1. reactant complex of the gas-phase reaction Mo(MeCp)(CO)2(NO) + SiH(NH2)3 → MoH(CO)2(NO) + Si(NH2)3(cyclo[C(CH3)CHCHCHCH]), singlet; second reactant: a molecular model of a hydride on nitride; surface modeled: silicon nitride: PBE0-D3(BJ)//ωB97X-D3(BJ) (remark: not checked against measurements) enthalpy at 298 K relative to the separated reactants -19.5 kJ/mol
2. an intermediate of the gas-phase ligand exchange MoCl4 + Al(CH3)3 → Mo(CH3)Cl3 + Al(CH3)2Cl, triplet, with both the old and the new bonds: PW6B95-D3(BJ)//ωB97X-D3(BJ) (ωB97X-V for some structures) (remark: not checked against measurements) enthalpy at 298 K relative to the separated reactants -88.8 kJ/mol